Calculations on a shorted capacitor of wurtzite Al0.67Sc0.33N (0001) between Ti-ended TiN(111) electrodes (8 cation planes thick, ordered alloy with zigzag chains of the rarer cation, rock-salt TiN strained to fit the film, abrupt single-domain model, with Al in place of all the outermost cations at its top interface, at the top electrode) with PBEsol with a finer k-mesh on r²SCAN+rVV10 geometries (remark: the same calculation in r2SCAN+rVV10 missed its lab check; the electrode is strained by up to 5.6%; includes any change in the interface's bonding) yield a Δφ$_{Bn}$ on switching P from pointing toward the electrode to pointing away from it of -0.90 eV. With rev-vdW-DF2, we obtain for NiI$_2$* dissociation to NiI* and I* on NiSi(010) with mixed Ni/Si termination (indexed with b < a < c) (remark: this method puts whole depositions too far uphill) a reaction energy for separately adsorbed reactants and products of -0.19 eV. With HSE06 on r²SCAN geometries, we obtain for a Ga atom (bonded to 4 O; 2.60 Å from the defect) at interstitial H (charge -1; as a hydroxyl; nearest metals Ga at 2.3 Å, Zn at 2.6 Å, Ga at 2.6 Å, In at 2.8 Å and Zn at 2.9 Å) in amorphous In-Ga-Zn oxide (In:Ga:Zn = 1:4:1) (remark: such values missed their lab check; a learned potential made the glass; metals trap two of the electrons, and in HSE06 such forms are almost never as stable as charge +1; includes a lasting rearrangement of the glass) a ⁷¹Ga quadrupole coupling constant (C_Q) of -21.1 MHz. Calculations on PF$_3$ adsorbed on the Rh(100) surface with detailed balance with unit sticking on optB88-vdW//rev-vdW-DF2 (remark: the same calculation in rev-vdW-DF2 missed its lab check on binding energies) yield a log10 of the desorption rate constant in s⁻¹ at 200 °C of -2.3, a log10 of the desorption rate constant in s⁻¹ at 300 °C of 0.9 and a log10 of the desorption rate constant in s⁻¹ at 400 °C of 3.1. Calculations on the 180° domain wall on (010) in polar orthorhombic (Pca21) HfO2 (with the tetragonal pattern kept and the polar layers shifted by half a cell, strained across the polar axis by +1.5% along a and 0% along b) with r2SCAN meta-GGA (remark: not checked against measurements) yield a domain wall formation energy per unit area of 332.4 mJ/m², a domain-wall migration barrier for a one-step shift of the whole wall, with O staying in its cation tetrahedron of 23.0 mJ/m² and a change of P across the DW, with O remaining inside its cation tetrahedron of 97.2 μC cm⁻². Calculations on gaseous RuH(CO)2 (name: dicarbonylhydridoruthenium) with binary-encounter-Bethe (BEB) theory on G0W0 levels//ωB97X-D3(BJ) (remark: not checked against measurements) yield a total ionization cross section at an incident electron energy of 70 eV of 13.4 Å², a total ionization cross section at an incident electron energy of 100 eV of 13.3 Å², a total ionization cross section at an incident electron energy of 200 eV of 11.0 Å², a total ionization cross section at an incident electron energy of 500 eV of 6.69 Å² and a total ionization cross section at an incident electron energy of 1000 eV of 4.12 Å². With r²SCAN+rVV10, we obtain for HfO$_2$ in the orthorhombic Pbcn structure with 6.25% Y and 6.25% Ta substitution on the cation sublattice (0% biaxial strain relative to the polar phase's (001) plane, lowest-energy orientation for this phase, one Hf$_{28}$Y$_2$Ta$_2$O$_{64}$ SQS cell) an effective coordination number of O of 2.9 and a mean bond length at O sites of 2.088 Å. Calculations on vacancy-mediated copper diffusion in RhSi (Pnma) (substitutional on the Rh site, paired with a Rh vacancy, b < a < c setting, chemical potentials limited by the elemental phases or spontaneous vacancy formation, competing compounds neglected) with RPBE on r²SCAN geometries (remark: the same calculation in r2SCAN missed its lab check; an upper bound; diffusion in real samples may be far faster) yield a Q with thermal equilibrium vacancies (Rh-rich limit) of 5.08 eV and a Q with thermal equilibrium vacancies (Si-rich limit) of 3.50 eV. Calculations on a Ga atom (bonded to 4 O; to 5 O without the defect; 2.30 Å from the defect) at an O vacancy with one H 2.3 Å away (charge -1; as H on metal; the missing O was bonded to 1 In and 3 Ga; the metals nearest to the vacant site are Ga at 1.6 Å, Ga at 1.7 Å, Ga at 2.3 Å, In at 2.7 Å and Ga at 3.3 Å) in a-In-Ga-O (cation ratio In:Ga = 1:2) with LAK on r²SCAN geometries (remark: such values missed their lab check; a learned potential made the glass; metals trap two of the electrons, and in HSE06 such forms are almost never as stable as charge +1) yield a ⁷¹Ga quadrupole coupling constant (C_Q) of 31.4 MHz. Calculations on the reaction Si-Si + H2S → Si-SH + H-Si of one molecule with one Si-Si bond in a-SiC:H with 42 at.% H (modeled as Si$_{40}$C$_{44}$H$_{60}$) (Si–Si scission at a site chosen as representative, 2.31 Å bond, target Si bound to 1 H, 2 C and 1 Si, leaving-group Si to 2 C and 2 Si at 103°, 113° and 114° to the cleaved bond) with r²SCAN on r²SCAN+rVV10 geometries (remark: the same calculation in r2SCAN+rVV10 missed its lab check on reaction energies; the glass is a bond-switching model) yield a Δ$_r$E relative to the infinitely separated molecule and glass, negative if exoergic of 1.38 eV. Calculations on Mo substituted for Cu at the (211) twin boundary of the θ phase CuAl$_2$ (boundary loaded with 2.71 solute atoms per nm²) with r²SCAN + Landauer transport (remark: this method missed its lab check on pure metals' clean boundaries; may include another fault beside the boundary; may not be converged) yield an increase in resistance-area product over the clean boundary of 0.277 fΩ m², an AR of 1.19 fΩ m², an average reflection probability R of 53.1 % and a Landauer G/A of 0.4461 ×10¹⁵ S/m². Calculations on the aqueous cleavage of the Si-O bond of Si(OH)3-OSi(NH2)3 (a cluster model of silicon oxynitride) by HF2⁻ (3 further explicit waters, etchant at 1 mol/L, associative path) with r²SCAN-D4/SMD//B3LYP-D4 (remark: this method missed its lab check; the change with temperature is unreliable) yield a decadic logarithm of the Eyring–Polanyi rate per bond in s⁻¹ at 80 °C with etchant at 1 mol dm⁻³ of 5.9.